Si dangling bond backed by two O and one Si near the SiO2/Si(110) interface, 1.4 Å into the amorphous SiO2 from interface 1, total charge -1, reaction: Si-H + H in a bond of the channel → bare Si + H2; r2SCAN meta-GGA (remark: one path at one site in one model; the bonds that change differ from those named; the same calculation in HSE06 missed its lab check); energy of the initial state relative to the neutral dangling bond alone, H2 in the gas and an electron at the conduction edge of Si -0.21 eV; energy of the transition state relative to the neutral dangling bond alone, H2 in the gas and an electron at the conduction edge of Si 1.48 eV